Calculated properties

MnPt4Cu3 (Pmmm) was studied in hybrid DFT (HSE06), where its atomic volume equals 14 Å³ per atom.

Within GAM, Fe8Ge4Li3Zn (I4/mmm, no. 139) (remark: doubtful) is found to have a heat of formation of 0.1 eV/atom.

Within HSE12s, Sr2ZrTaO6 (Fm-3m) is found to have an average DOS within approximately ±0.2 eV of the Fermi level of 0.182 states/eV per atom.

Within DFT (r2SCAN), CdPb4Te5 (I4/mmm, no. 139) (-1% biaxial strain in the (001) plane) is found to have an atomic volume of 33 Å³ per atom.

1T-S2V (at 4.5 GPa) was studied in PBEsol+DMFT, where its largest paramagnetic-state d-shell local moment at long times equals 0.334 μB, its maximum short-time (τ = 0) d-shell moment equals 1.813 μB and its quasiparticle mass enhancement factor m*/mb equals 1.323.

LiO4Cl (P42/nmc) was studied in DFT (PBEsol), where its electron effective mass equals 0.72 m_0.

Within DFT (r2SCAN), Au2Ba3P4Zn2 (P-3m1, no. 164) is found to have a lattice parameter a of 4.319 Å, a lattice parameter c of 16.56 Å, a D_calc of 6.583 g/cc, a mean nearest-neighbour (NN) spacing of 2.700 Å, a minimum distance from Ba to its nearest neighbors of 3.242 Å and a first-shell Ba bond distance (max.) of 3.689 Å.

In the lab, unstrained AuIn2 (Fm-3m) shows a density of 10.3 g/cm³. AuIn2 (Pnma, no. 62) (-2% biaxial strain in the (010) plane) was studied in DFT (r2SCAN), where its lattice parameter a equals 7.369 Å, its lattice parameter b equals 4.303 Å, its lattice parameter c equals 8.443 Å, its D_calc equals 10.58 g/cc, its mean nearest-neighbour (NN) spacing equals 2.798 Å and its minimum distance from In to its nearest neighbors equals 2.739 Å.

Within PET-OMat-S (machine-learned potential), C5Si2TiW2 (P3m1, no. 156) is found to have a heat of formation of 0.2 eV/atom.

Rb2Sc2Bi2S (I4/mmm) was studied in rVV10 (remark: without LO-TO splitting), where its top zone-centre optical mode equals 375 1/cm.

Cr5RbS8 (C2/m, no. 12) (+1.5% biaxial strain in the (001) plane) was studied in hybrid DFT (HSE06), where its highest spin moment of any atom equals 3.097 μB.

Cr6Fe7 (R-3m, no. 166) was studied in MEAM (force field), where its atomic volume equals 12 Å³ per atom.